crystal & symmetry & system & theory & remark & result \\
\hline
delafossite silver aluminum oxide & R-3m, No. 166 & Ti dopant on an Al site (Ti_Al), chemical potential limit: equilibrium with host decomposition phases & r2SCAN with HSE06 band edges & further charges may be stable & formation energy with the Fermi level at midgap 0.89 eV \\
BaAu2GeSe4 & I222 & - & r2SCAN+rVV10 & - & Vzz(Au) -39.3 ×10²¹ V/m²; ηQ(Au) 0.08 \\